Computed values

1. Ag2 In1 Sn1 (Cmmm), -2% (010) biaxial strain: r²SCAN average in-plane normal stress (+ tensile, − compressive) -2.389 GPa
2. K1 La1 Te2 (R-3m): PBEsol (remark: without LO-TO splitting) highest-frequency Γ mode without LO–TO splitting 146 cm⁻¹
3. ordered MgSe0.25Te0.75 (P-4m2), +0.75% (100) biaxial strain: PBEsol lattice constant c 12.61 Å, theoretical density 3.663 g/cm3, average nearest-neighbour interatomic distance 2.720 Å, minimum first-shell distance around Se 2.616 Å, longest Se–neighbour distance in the first coordination sphere 2.625 Å, lattice strain Δd/d_0 of the (100) planes -0.709 %
4. Nb4 Ru5 Ti1 (P4/mmm), [001], [100] shear strain component = +1.8%: WC calculated band gap 0.00 eV
5. C5 Ge1 Si6 (P31m), +1% (0001) biaxial strain: HSE06@PBE calculated band gap 2.24 eV
6. Mg3 O7 Zn4 (R3m), R3m-type order, 29% pairs of dissimilar atoms: PBE enthalpy of formation -1.95 eV atom⁻¹
7. Li2 O7 Pb1 Sb2 (I4/mmm): MACE-MPA-0 (machine-learned potential) average volume per atom 12.4 Å³ per atom
8. face-centered cubic Ag: PBEsol theoretical density 10.77 g/cm3, average nearest-neighbour interatomic distance 2.866 Å, lattice parameter a 4.052 Å, average nearest-neighbor distance at the 12-coordinate Ag site 2.866 Å [lab value: density = 10.5 g/cm³ (pure), a = 4.07 Å]
9. SiGe (R-3m), +1% uniaxial strain along [11-20]: Tersoff (force field) strain energy E_s 0.964 meV/atom, uniaxial stress (tension positive) 1.448 GPa
10. Se8 Ti1 V1 Zr2, 2D form: PBE magnetization M 0.09 μB per atom
11. Al1 Fe2 V1 (Fm-3m): SevenNet-0 (machine-learned potential) average volume per atom 11.6 Å³ per atom
12. Ga5As4Sb (Imm2), +1.5% biaxial strain in the (010) plane: CHGNet 0.3.0 (machine-learned potential) strain energy E_s 1.162 meV/atom, average in-plane normal stress (+ tensile, − compressive) 0.562 GPa
13. Co3 Fe5 (Cmm2), under 12 GPa: PBEsol lattice parameter a 2.737 Å, lattice parameter b 3.884 Å, lattice constant c 15.51 Å, theoretical density 9.183 g/cm3, average nearest-neighbour interatomic distance 2.371 Å, average nearest-neighbor distance at the 8-coordinate Co site 2.373 Å
14. WMoSSe3 (P3m1): PBE+D3(BJ) enthalpy of formation -0.69 eV atom⁻¹
15. Ag2 Cl3 (R-3c): PBEsol density of states within about 0.2 eV of the Fermi energy 0.976 states/eV per atom
16. ordered In0.25Ga0.75N (P3m1), -2% uniaxial strain parallel to [0001]: mBJ m_h* (harmonic average over directions) 0.727 m_0
17. B1 N2 Sc1 (P4/mmm), under 6 GPa: PBE (remark: without LO-TO splitting) highest-frequency Γ mode without LO–TO splitting 732 cm⁻¹
18. w-AlN, under biaxial strain of -2.4% in the (10-10) plane, other dimensions fixed: PBEsol total (electronic + ionic) dielectric constant 8.3 [lab value: unstrained AlN (hexagonal, P63mc): static permittivity = 8.5]
19. Sc4InN5 (Immm), +3% biaxial strain in the (001) plane: MACE-MPA-0+D3(BJ) (machine-learned potential) strain energy E_s 28.67 meV/atom, average in-plane normal stress (+ tensile, − compressive) 12.82 GPa
20. B2 O6 Sc1 Y1 (R-3), +1% (0001) biaxial strain: LDA average volume per atom 10.6 Å³ per atom
21. LuZrPt4 (F-43m): PET-OMat-S (machine-learned potential) (remark: without LO-TO splitting) highest-frequency Γ mode without LO–TO splitting 249 cm⁻¹
22. Sc5InN6 (P2/m), +2% uniaxial strain along [010], other dimensions held: PBE (remark: without LO-TO splitting) highest-frequency Γ mode without LO–TO splitting 608 cm⁻¹
23. Ge1 O8 Si1 Sn2 (Immm), +1% (001) biaxial strain: PBE (remark: without LO-TO splitting) highest-frequency Γ mode without LO–TO splitting 756 cm⁻¹
24. ZrV2SSe5 (P3m1), -1.2% biaxial strain in the (0001) plane: PBE+D3(BJ) lattice strain Δd/d_0 of the (0001) planes 0.791 %